Simulation summary

Task: estimate the PET-OMat-S (machine-learned potential) result for monoclinic scandium indium nitride Sc4In3N7 (C2/m).
Answer: Hill-averaged shear modulus G_H 109.8 GPa, Young's modulus (Voigt–Reuss–Hill average) 273.6 GPa, Voigt-Reuss-Hill Poisson ratio ν_VRH 0.245, v_L (polycrystal) 7.327 km s⁻¹, speed of sound (shear waves, polycrystal) 4.257 km s⁻¹ and elastic Debye temperature θ_D 611.2 K

Q: What does GLLB-SC give for GaB3N2As2 (Pmm2) (at 4 GPa)?
A: The hole eff. mass (directional harmonic avg.) is 0.273 m_0.

Task: estimate the HSE06@PBE result for a freestanding sheet of H2CdO2.
Answer: theoretical energy band gap 3.86 eV

Task: estimate the GLLB-SC result for trigonal indium aluminum phosphide InAl2P3 (P3m1) (at 6 GPa).
Answer: theoretical energy band gap 2.08 eV

Task: estimate the PET-MAD-S 1.6 (machine-learned potential) result for trigonal AlBP2 (P3m1).
Answer: lowest Γ-point phonon frequency excluding acoustic modes (imaginary reported as negative) 140.8 1/cm

Q: What does r2SCAN+rVV10 give for orthorhombic palladium aluminum lead iodide Pd3AlPb2I2 (Imm2)?
A: The electronic density of states near the Fermi level (within about 0.2 eV) is 0.320 states/eV per atom.

Task: estimate the GGA-PBEsol result for InGaAl2N4 (Pm).
Answer: volume 11.9 Å³ per atom

Task: estimate the GGA-PBEsol result for orthorhombic Ag-Pb-Sn compound AgPbSn (Fmmm).
Answer: volume 24.0 Å³ per atom

Q: What does MACE-MPA-0 (machine-learned potential) give for IrSn4 (Ccce) (+0.75% biaxial strain in the (001) plane)?
A: The E_strained − E_unstrained is 0.933 meV/atom and the average in-plane stress (tensile positive) is 0.835 GPa.

Task: estimate the AM05 result for CuCd (Pm-3m).
Answer: electronic density of states near the Fermi level (within about 0.2 eV) 0.257 states/eV per atom and average Fermi velocity 13.98 10⁵ m/s

Task: estimate the r²SCAN result for monoclinic PbTe3S (Cm) (remark: doubtful: it includes the strain energy of another functional's geometry).
Answer: ΔE_f -0.08 eV/atom

Task: estimate the GW (G0W0@PBE) result for monoclinic Al3InP2As2 (Pm).
Answer: theoretical energy band gap 1.66 eV